With r²SCAN+D3(BJ), we obtain for TiPtSe2Te2 [Pm] an average interlayer distance d of 6.256 Å.

With LDA, we obtain for Sc3GaN4 [Pm-3m] (remark: doubtful: it includes the strain energy of another functional's geometry) an alloy formation enthalpy from the Fm-3m parent compounds ScN and GaN of 65.41 meV atom⁻¹.

Calculations on V2CoNi3Sn2 [Pn-3m] with PBE yield a V/N of 14 Å³ per atom.

Calculations on the (100) facet of HfWO4 [P-1] (thickness t = 5.0 Å) with PBE yield a surface energy of 1.7 J/m2.

With PBEsol, we obtain for the (11-20) facet of L11 NiCu [R-3m] (thickness t = 4.9 Å) (remark: doubtful) a DOS within ~0.2 eV of EF of 1.375 states/eV per atom.

With PBE+D4, we obtain for K4Se3S3 [P1] (remark: doubtful) a direction-averaged hole mass mh (harmonic mean) of 1.895 m_e.

With SCAN, we obtain for a two-dimensional crystal of In2GaSe3 (remark: doubtful) an electron affinity of 4.4 eV.

With SevenNet-0 (machine-learned potential), we obtain for neutral F_i in SnO2 [P4_2/nmc] (tin-rich, 24 atoms/cell) a defect formation enthalpy ΔHf of 0.4 eV.